- Se2S (P21, #4), at 2 GPa: r2SCAN+D3(BJ) electron effective mass 0.35 m_e
- CH4N2O (P-421m, #113), at 3 GPa: HISS electron effective mass 0.79 m_e
- Mg2SnZnO4 (P2/m, #10): PBEsol (remark: doubtful) electron effective mass 0.65 m_e
- SrPb2Br6 (R-3m, #166), on the lattice of CaPb2Br6: HSE06 electron effective mass 0.43 m_e
- C27H20OSe2 (P-1): LDA electron effective mass 3.92 m_e
- YInS3 (Cmc21, #36): r2SCAN electron effective mass 0.45 m_e
- Na2SiSe3 (Cmc21, #36): BLYP electron effective mass 0.30 m_e
- AuLiS (Cmcm, #63): PBEsol electron effective mass 0.29 m_e
- Sr2Al2O5 (P4/mmm): LDA electron effective mass 0.44 m_e
- CaIn2GeCl6 (R3, #146): LDA (remark: doubtful) electron effective mass 0.85 m_e
- YGaF6 (Fm-3m, #225): r2SCAN electron effective mass 0.61 m_e
- K2YAsO4 (P2/m, #10): SCAN+rVV10 (remark: doubtful) electron effective mass 0.54 m_e
- LiAgC2 (P-6m2, #187), +3% biaxial strain in the (0001) plane: r2SCAN electron effective mass 0.35 m_e
- Ga2Se2Te (I41md, #109), +1% biaxial strain in the (100) plane: HSE06 electron effective mass 0.19 m_e
- chalcopyrite silver aluminum sulfide, +1.5% shear strain between [110] and [001]: r2SCAN electron effective mass 0.24 m_e
- lutetium niobate (I41/a, #88), on the lattice of LuBiO4: HSE06 electron effective mass 2.01 m_e